Computed values

vacant O site near the boundary between non-crystalline SiO$_2$ and non-crystalline InGaZnO$_4$, mixed Ga/Zn coordination (1 Ga, 2 Zn), 2.2 Å inside a-InGaZnO$_4$ from interface 2
functional: DFT-HSE06
remark: one site in one model; one charge is only metastable; the glass itself may hold the carrier; the defect moves or rebonds away from this site; not converged with the cell's size; an unsure charge correction; a lower structure may be missing; this method missed its lab check; includes rebonding
vertical transition level relative to the a-InGaZnO$_4$ valence band maximum, q = +1 → +2: 0.59 eV
mass-weighted structural difference between the equilibrium geometries in charge states +2 and +1: 39.2 amu^½ Å